Calculated properties

formula  symmetry  theory  result
Hf₄Cu₂In₅  No. 10  r2SCAN  In 5p PDOS per atom integrated over occupied states 2.2; In 5p-band center vs. EF (occupied states) -3.13 eV
antiperovskite Co₃SnC  No. 221  r2SCAN  C 2p PDOS per atom integrated over occupied states 3.5; C 2p-band center vs. EF (occupied states) -5.86 eV
ThNi₄Cd  No. 216  r2SCAN  Th 6d PDOS per atom integrated over occupied states 3.5; Th 6d-band center vs. EF (occupied states) -3.05 eV; Th 5f PDOS per atom integrated over occupied states 0.7; Th 5f-band center vs. EF (occupied states) -1.79 eV; Ni 3d PDOS per atom integrated over occupied states 8.9; Ni 3d-band center vs. EF (occupied states) -1.79 eV
CaFeNiGe2  I-4m2  r2SCAN  Ge 4p PDOS per atom integrated over occupied states 3.4; Ge 4p-band center vs. EF (occupied states) -3.21 eV
Zr₂Pd₃Ga₄  No. 64  r2SCAN  Ga 4p PDOS per atom integrated over occupied states 2.2; Ga 4p-band center vs. EF (occupied states) -3.29 eV
NaNiFeF₆  No. 163  r²SCAN+U  Ni 3d PDOS per atom integrated over occupied states 8.1; barycentre of the filled part of the Ni 3d band referenced to the valence band edge Ev -1.31 eV; Fe 3d PDOS per atom integrated over occupied states 5.5; barycentre of the filled part of the Fe 3d band referenced to the valence band edge Ev -5.45 eV; F 2p PDOS per atom integrated over occupied states 5.7; barycentre of the filled part of the F 2p band referenced to the valence band edge Ev -2.63 eV
C₁₀H₁₀BCl₃CuF₄N₂S₂  No. 2  r²SCAN+rVV10  B 2p PDOS per atom integrated over occupied states 0.8; barycentre of the filled part of the B 2p band referenced to the valence band edge Ev -6.95 eV; C 2p PDOS per atom integrated over occupied states 2.7; barycentre of the filled part of the C 2p band referenced to the valence band edge Ev -5.56 eV; S 3p PDOS per atom integrated over occupied states 3.8; barycentre of the filled part of the S 3p band referenced to the valence band edge Ev -3.41 eV
Ag₄HgCl₈  No. 2  r²SCAN+rVV10  Ag 4d PDOS per atom integrated over occupied states 9.7; Ag 4d-band center vs. EF (occupied states) -2.84 eV; Hg 5d PDOS per atom integrated over occupied states 9.9; Hg 5d-band center vs. EF (occupied states) -6.31 eV; Cl 3p PDOS per atom integrated over occupied states 5.5; Cl 3p-band center vs. EF (occupied states) -2.94 eV
MgSnTeO₆  No. 163  r2SCAN  Te 5p PDOS per atom integrated over occupied states 1.2; barycentre of the filled part of the Te 5p band referenced to the valence band edge Ev -5.37 eV; O 2p PDOS per atom integrated over occupied states 5.1; barycentre of the filled part of the O 2p band referenced to the valence band edge Ev -2.38 eV
CdMn₃Br₈  No. 166  r²SCAN+U+rVV10  Cd 4d PDOS per atom integrated over occupied states 10; barycentre of the filled part of the Cd 4d band referenced to the valence band edge Ev -7.54 eV; Mn 3d PDOS per atom integrated over occupied states 5.2; barycentre of the filled part of the Mn 3d band referenced to the valence band edge Ev -3.23 eV; Br 4p PDOS per atom integrated over occupied states 5.6; barycentre of the filled part of the Br 4p band referenced to the valence band edge Ev -2.12 eV
CrF₄  No. 15  r²SCAN+U+rVV10  Cr 3d PDOS per atom integrated over occupied states 3.7; barycentre of the filled part of the Cr 3d band referenced to the valence band edge Ev -3.33 eV; F 2p PDOS per atom integrated over occupied states 5.5; barycentre of the filled part of the F 2p band referenced to the valence band edge Ev -3.33 eV
MgIr₃Si₇  No. 167  r2SCAN  Ir 5d PDOS per atom integrated over occupied states 8.1; Ir 5d-band center vs. EF (occupied states) -3.81 eV; Si 3p PDOS per atom integrated over occupied states 2.8; Si 3p-band center vs. EF (occupied states) -4.68 eV